Calculated properties

We ran optB88-vdW//rev-vdW-DF2 on AlH2(dmap) adsorbed on Al/Cu-terminated η2-CuAl(001) (axes b < c < a) (dmap: 1-dimethylamino-2-propoxide) (remark: the same calculation in rev-vdW-DF2 missed its lab check on binding energies) and found that its harmonic Gibbs free energy of adsorption at 10 Pa and 200 °C is -1.21 eV, its harmonic Gibbs free energy of adsorption at 10 Pa and 300 °C is -0.91 eV and its harmonic Gibbs free energy of adsorption at 10 Pa and 400 °C is -0.61 eV.

We ran r²SCAN+rVV10//rev-vdW-DF2 on adsorbed AlH(N(CH3)2)2 on RuAl(110) (Al/Ru termination) (remark: the same calculation in rev-vdW-DF2 missed its lab check on binding energies; the slab's lower magnetic state isn't used) and found that its harmonic Gibbs free energy of adsorption at 10 Pa and 200 °C is -2.46 eV, its harmonic Gibbs free energy of adsorption at 10 Pa and 300 °C is -2.14 eV and its harmonic Gibbs free energy of adsorption at 10 Pa and 400 °C is -1.83 eV.

When Al(hfac)(CH3)2 adsorbed on Al/Cu-terminated θ-CuAl2(101) (hfac: hexafluoroacetylacetonate) is calculated with r²SCAN+rVV10//rev-vdW-DF2 (remark: the same calculation in rev-vdW-DF2 missed its lab check on binding energies; some starts fell apart, so it may be short-lived), the harmonic Gibbs free energy of adsorption at 10 Pa and 200 °C is -0.45 eV, the harmonic Gibbs free energy of adsorption at 10 Pa and 300 °C is -0.12 eV and the harmonic Gibbs free energy of adsorption at 10 Pa and 400 °C is 0.21 eV.

We ran rev-vdW-DF2 on Ni(dmap)2 adsorbed on Al-terminated NiAl(100) (dmap: 1-dimethylamino-2-propoxide) (remark: this method missed its lab check on binding energies; a bond is so stretched that an adsorbate may be little more than its pieces) and found that its harmonic Gibbs free energy of adsorption at 10 Pa and 200 °C is -4.29 eV, its harmonic Gibbs free energy of adsorption at 10 Pa and 300 °C is -3.99 eV and its harmonic Gibbs free energy of adsorption at 10 Pa and 400 °C is -3.70 eV.

When CH2CO adsorbed on the Ir(100) surface is calculated with r²SCAN+rVV10//rev-vdW-DF2 (remark: the same calculation in rev-vdW-DF2 missed its lab check on binding energies), the harmonic Gibbs free energy of adsorption at 10 Pa and 200 °C is -1.33 eV, the harmonic Gibbs free energy of adsorption at 10 Pa and 300 °C is -1.04 eV and the harmonic Gibbs free energy of adsorption at 10 Pa and 400 °C is -0.76 eV.

We ran r²SCAN+rVV10//rev-vdW-DF2 on CH2CHNH2 surface species on a Ni2Al3(10-11) slab with aluminum termination (remark: the same calculation in rev-vdW-DF2 missed its lab check on binding energies) and found that its harmonic Gibbs free energy of adsorption at 10 Pa and 200 °C is -1.08 eV, its harmonic Gibbs free energy of adsorption at 10 Pa and 300 °C is -0.79 eV and its harmonic Gibbs free energy of adsorption at 10 Pa and 400 °C is -0.50 eV.

We ran rev-vdW-DF2 on adsorbed SiBr3N(CH3)2 on the Mo–Si-terminated t-MoSi2(110) surface (t = tetragonal) (remark: this method missed its lab check on binding energies; an adsorbate has partly split) and found that its harmonic Gibbs free energy of adsorption at 10 Pa and 200 °C is -0.91 eV, its harmonic Gibbs free energy of adsorption at 10 Pa and 300 °C is -0.64 eV and its harmonic Gibbs free energy of adsorption at 10 Pa and 400 °C is -0.37 eV.